With PET-OMat-S (machine-learned potential), we obtain for an Al_{Zn} center in hexagonal Ni6TaZn [P-6m2] (1/6 substitution) a ΔE_sub of -1.26 eV.
Calculations on a Zn_{In} center in indium orthovanadate-V (1/4 substitution) with hybrid DFT (HSE06) (remark: doubtful: it includes the strain energy of another functional's geometry) yield a ΔE_sub of 2.85 eV.
With vdW-DF2, we obtain for a Rh_{Cu} center in tetragonal BaCu2O2 [I41/amd] (1/12 substitution) (remark: doubtful: it includes the strain energy of another functional's geometry) a ΔE_sub of 1.53 eV.
With PET-OMat-S+D3(BJ) (machine-learned potential), we obtain for a Ti_{Zr} center in orthorhombic Cs2ZrO3 (cesium metazirconate) [Cmcm] (1/6 substitution) a ΔE_sub of 0.65 eV.
Calculations on V substituting for W in WMo2Se2Te4 [P-6m2] (1 in 4) with DFT (PBEsol) (remark: doubtful: it includes the strain energy of another functional's geometry) yield a ΔE_sub of -0.63 eV.
With DFT (r2SCAN), we obtain for a Ti_{Sc} center in B2 CoSc (1/16 substitution) (remark: doubtful) a ΔE_sub of -0.37 eV.
Calculations on a Re_{Mo} center (site 1 of 2) in δ3-molybdenum mononitride (1/16 substitution) with PET-OMat-S (machine-learned potential) yield a ΔE_sub of 1.55 eV.
With hybrid DFT (HSE06), we obtain for a Zn_{Ga} center in hexagonal As3Ga3Sc10 [P-62m] (1/6 substitution) a ΔE_sub of 1.20 eV.
Calculations on a Ga_{Sn} center in kesterite copper zinc tin selenide [I-4] (1/4 substitution) with SevenNet-l3i5+D3(BJ) (machine-learned potential) yield a ΔE_sub of -0.44 eV.
Calculations on Zn substituting for Mg in Mg2La3Au3Sn [Amm2] (1 in 8) with DFT (PBEsol) yield a ΔE_sub of 0.21 eV.
With DFT (r2SCAN), we obtain for a Ge_{In} center (next to 3 As and 1 Sb) in trigonal Al6AsIn2Sb7 [P3m1] (1/6 substitution) a ΔE_sub of 1.56 eV.
With PET-MAD-S 1.6 (machine-learned potential), we obtain for a Mg_{In} center (next to 2 P and 2 Sb) in monoclinic Ga3In2P2Sb3 [Cm] (1/6 substitution) a ΔE_sub of -0.37 eV.